Simulation summary

α-cristobalite SiO2(101) surface with 4.9 single silanol groups per nm², band of the antisymmetric C-H stretch of CH3 bonded to N (the higher in wavenumber of 2 such; 3 modes per cell) at the reacting site after the step O-SiMe3* + ZrCp(NMe2)3 → O-Zr(C5H5)(NMe2)2* + SiMe3(NMe2) (earlier: SiMe3(NMe2) binds at O-H and loses NMe2 as HNMe2), slab model with a cell area of 1.6 nm² by r2SCAN+rVV10 (remark: not checked against measurements; the product may have lower forms) -> infrared intensity per cell for polarization perpendicular to the surface 5.2 km/mol